{"formula": "Cd5Be2S6Se", "sg": "R3m", "xc": "DFT (PBEsol)", "average electron effective mass [mₑ]": 0.17}
{"formula": "fergusonite gadolinium niobate", "case": "[010] axis strained uniaxially by +2%", "xc": "DFT (PBEsol)", "remark": "doubtful", "average electron effective mass [mₑ]": 3.41}
{"formula": "barium molybdate (BaMoO4)", "sg": "I41/amd", "xc": "r2SCAN-L", "average electron effective mass [mₑ]": 1.19}
{"formula": "carbon dioxide-III", "sg": "Cmce", "xc": "PBEsol+D3(BJ)", "average electron effective mass [mₑ]": 0.74}
{"formula": "C2HgN2Te2", "sg": "C2/m", "xc": "r2SCAN+D3(BJ)", "average electron effective mass [mₑ]": 0.56}
{"formula": "NaSeO4", "sg": "P-1", "xc": "r2SCAN meta-GGA", "average electron effective mass [mₑ]": 1.04}
{"formula": "CoGaO3", "sg": "P63/mmc", "xc": "SCAN+rVV10", "average electron effective mass [mₑ]": 1.88}
{"formula": "C14H4Br10", "sg": "P-1", "case": "pressurized to 3 GPa", "xc": "r2SCAN+D3(BJ)", "average electron effective mass [mₑ]": 0.64}
{"formula": "In2GaAlP4", "sg": "R3m", "xc": "DFT (PBEsol)", "average electron effective mass [mₑ]": 0.11}
{"formula": "C6H14Se5", "sg": "C2", "case": "pressurized to 3 GPa", "xc": "r2SCAN+D3(BJ)", "average electron effective mass [mₑ]": 0.87}
{"formula": "monoclinic benzene (C6H6)", "sg": "P21/c", "case": "-1.5% biaxial strain in the (001) plane", "xc": "HSE06+D3", "average electron effective mass [mₑ]": 1.44}
{"formula": "C18H10Cl2", "sg": "P-1", "case": "at 2 GPa", "xc": "rev-vdW-DF2", "remark": "doubtful", "average electron effective mass [mₑ]": 4.13}